Simulation summary

Li2CePrO2Te2 (P4mm) by r2SCAN -> total magnetization excluding the 4f moments of praseodymium 0.00 μB per formula unit
monoclinic Na₂CePrS₄ (P2/m) by r2SCAN -> total magnetization excluding the 4f moments of praseodymium 1 μB per formula unit, net magnetisation with the 4f moments on Pr omitted 0.058 T
tetragonal PrGdOs₂P₂O₂ (P4mm) by r2SCAN -> total magnetization excluding the 4f moments of praseodymium 0.00 μB per formula unit